Simulation summary

- vapor-phase oxidative addition (OA) step MoBr₄ + CH₄ → MoH(CH₃)Br₄: transition-state theory with Eckart tunneling on r²SCAN-D4//ωB97X-D3(BJ) (remark: the same calculation in ωB97M-V missed its lab check on rates; needs a change of spin, so may be far slower; may be far slower at low pressure) singlet-channel log₁₀[k_∞(100 °C)/(cm³ molecule⁻¹ s⁻¹)] -40.8, singlet-channel log₁₀[k_∞(200 °C)/(cm³ molecule⁻¹ s⁻¹)] -34.8, singlet-channel log₁₀[k_∞(300 °C)/(cm³ molecule⁻¹ s⁻¹)] -30.9, singlet-channel log₁₀[k_∞(400 °C)/(cm³ molecule⁻¹ s⁻¹)] -28.1
- gas-phase proton-transfer reaction WCl₃F₂ + HF → WCl₂F₃ + HCl: transition-state theory with Eckart tunneling on PBE0-D3(BJ)//ωB97X-D3(BJ) (remark: the same calculation in ωB97M-V missed its lab check on rates; overstated, as the saddle lies below the reactants; strong spin-orbit coupling is left out) common logarithm of the high-pressure limiting rate coefficient in cm³ molecule⁻¹ s⁻¹ at 100 °C -11.0, common logarithm of the high-pressure limiting rate coefficient in cm³ molecule⁻¹ s⁻¹ at 200 °C -11.5, common logarithm of the high-pressure limiting rate coefficient in cm³ molecule⁻¹ s⁻¹ at 300 °C -11.8, common logarithm of the high-pressure limiting rate coefficient in cm³ molecule⁻¹ s⁻¹ at 400 °C -11.9
- MoCl₃ + SiCl₄ abstraction channel of the gas-phase MoCl₄ + SiCl₃ reaction: transition-state theory with Eckart tunneling on PBE0-D3(BJ)//ωB97X-D3(BJ) (remark: not checked against measurements; overstated, as the saddle lies below the reactants) common logarithm of the high-pressure limiting rate coefficient in cm³ molecule⁻¹ s⁻¹ at 100 °C -13.6, common logarithm of the high-pressure limiting rate coefficient in cm³ molecule⁻¹ s⁻¹ at 200 °C -14.0, common logarithm of the high-pressure limiting rate coefficient in cm³ molecule⁻¹ s⁻¹ at 300 °C -14.2, common logarithm of the high-pressure limiting rate coefficient in cm³ molecule⁻¹ s⁻¹ at 400 °C -14.4
- the gas-phase insertion Sn(CH3)4 + SiHCl → Sn(SiHClCH3)(CH3)3: transition-state theory with Eckart tunneling on PW6B95-D3(BJ)//ωB97X-D3(BJ) (remark: the same calculation in ωB97M-V missed its lab check on rates; may be far slower at low pressure) common logarithm of the high-pressure limiting rate coefficient in cm³ molecule⁻¹ s⁻¹ at 100 °C -15.6, common logarithm of the high-pressure limiting rate coefficient in cm³ molecule⁻¹ s⁻¹ at 200 °C -15.3, common logarithm of the high-pressure limiting rate coefficient in cm³ molecule⁻¹ s⁻¹ at 300 °C -15.1, common logarithm of the high-pressure limiting rate coefficient in cm³ molecule⁻¹ s⁻¹ at 400 °C -14.9